formula & symmetry & case & method & remark & E_f [eV per atom] \\
\hline
trigonal SnSSe & P3m1 & two-dimensional (2D) nanosheet, 1-layer slab & PBE+D3 & - & -0.34 \\
rhombohedral GaSbTe3 & R3m & - & PBEsol+D3 & doubtful: it includes the strain energy of another functional's geometry & -0.15 \\
rhombohedral BiSbTe3 & R3m & two-dimensional (2D) nanosheet, 1-layer slab & PBEsol+D3(BJ) & doubtful: it includes the strain energy of another functional's geometry & -0.01 \\
LaCuOS & P4/nmm & - & DFT-LDA & doubtful: it includes the strain energy of another functional's geometry & -2.22 \\
orthorhombic PtRu3 & Imm2 & - & DFT-LDA & doubtful: it includes the strain energy of another functional's geometry & 0.06 \\
tetragonal Al3AuLa & I4mm & - & DFT (PBEsol) & doubtful: it includes the strain energy of another functional's geometry & -0.67 \\
orthorhombic Mo3TaW2Nb4 & Amm2 & - & r2SCAN meta-GGA & - & -0.07 \\
MnP-type nickel germanide & - & - & r2SCAN meta-GGA & doubtful: it includes the strain energy of another functional's geometry & -0.26 \\
monoclinic PbSnSi2Ge4 & Pm & - & DFT-LDA & - & 0.17 \\
monoclinic SnHfS2Se2 & Cm & - & DFT (PBE) & doubtful: it includes the strain energy of another functional's geometry & -0.84 \\
Ge2SSe & P21/m & - & DFT-LDA & doubtful: it includes the strain energy of another functional's geometry & -0.33 \\
rhombohedral ScSbSe2Te & R3m & two-dimensional (2D) nanosheet, 1-layer slab & r2SCAN meta-GGA & doubtful: it includes the strain energy of another functional's geometry & -0.89 \\